r2SCAN+rVV10 gives the (011) AgInI4 surface (P2/c, no. 13) a surface energy per unit area of 0.23 J m-2. r2SCAN+rVV10 predicts that the (100) surface of Al2SnO4 (Ama2) has a surface energy per unit area of 1.10 J m-2. r²SCAN gives the (120) orthorhombic perovskite SmFeO3 surface a surface energy per unit area of 1.43 J m-2. r²SCAN gives the (10-14) surface of NdTh (R-3m) a surface energy per unit area of 0.99 J m-2. r²SCAN gives the (101) TaVMo surface (Imma, no. 74) a surface energy per unit area of 3.30 J m-2. r2SCAN+rVV10 predicts that the (0001) YInSe2 surface (R-3m, no. 166) (remark: may be polar) has a surface energy per unit area of 0.67 J m-2. GGA-PBEsol gives the (123) Y3Ni3Ga8 surface (Immm, no. 71) (without spin polarization) a surface energy per unit area of 1.40 J m-2. r²SCAN predicts that the (01-18) ordered Hg0.5Cd0.5Se0.5S0.5 surface (R3m, no. 160) has a surface energy per unit area of 0.29 J m-2. r²SCAN predicts that the (110) Co2RhS4 surface (Imma, no. 74) (remark: may be polar) has a surface energy per unit area of 0.93 J m-2. r²SCAN predicts that the (110) surface of Fe5GaAl4 (P4/mmm) has a surface energy per unit area of 1.81 J m-2. r²SCAN gives the (-121) Ni6O7 surface (P-1, no. 2) a surface energy per unit area of 1.04 J m-2. r²SCAN gives the (103) high-temperature Ru2Ge3 surface (remark: may be polar) a surface energy per unit area of 1.82 J m-2. r²SCAN gives the (110) ordered Mg0.5Hg0.5Te surface (I-42d, no. 122) a surface energy per unit area of 0.25 J m-2. r²SCAN predicts that the (31-1) Sc5O7 surface (C2/m, no. 12) has a surface energy per unit area of 1.30 J m-2. r²SCAN predicts that the (120) Ba(ClO3)2 surface (Fdd2, no. 43) (remark: perhaps lowered by a distortion) has a surface energy per unit area of 0.29 J m-2. r²SCAN gives the (331) MnNi7 surface (Fm-3m, no. 225) a surface energy per unit area of 2.38 J m-2. r²SCAN predicts that the (113) surface of Mg4TeSe2S (P-4m2) has a surface energy per unit area of 0.60 J m-2. r²SCAN predicts that the (011) Hf15SiO32 surface (P1, no. 1) has a surface energy per unit area of 1.27 J m-2. r²SCAN gives the (100) LaNiIn4 surface (Cmcm, no. 63) (without spin polarization) a surface energy per unit area of 0.89 J m-2. r²SCAN predicts that the (20-23) C14 ZrFe2 surface (P63/mmc, no. 194) has a surface energy per unit area of 2.49 J m-2. r²SCAN gives the (02-27) Sr3Sc4O9 surface (R3, no. 146) a surface energy per unit area of 1.19 J m-2. r2SCAN+rVV10 predicts that the (210) POBr3 surface (Pnma, no. 62) has a surface energy per unit area of 0.13 J m-2. r²SCAN gives the (111) surface of Ti3GeO8 (C222) a surface energy per unit area of 0.83 J m-2. r²SCAN predicts that the (213) CaNi4In6 surface (I-42m, no. 121) (without spin polarization) has a surface energy per unit area of 1.18 J m-2.